Compound, System, Method, Remark, Quadrupole coupling C_Q of ¹¹⁵In [MHz], Field-gradient asymmetry η
amorphous InGaZnO4, "In atom (bonded to 5 O; to 6 O without the defect; 2.59 Å from the defect) at an O vacancy (charge 0; the missing O was bonded to 3 In and 1 Ga; nearest metals Ga at 1.4 Å, In at 1.9 Å, In at 2.2 Å, In at 2.6 Å and Ga at 3.4 Å)", r2SCAN, "such values missed their lab check, which had only other elements; a learned potential made the glass", -144, 0.88